Calculated properties

DFT-HSE06 gives Be2HgZnS4 (space group Cm, no. 8) a computed band gap of 2.83 eV.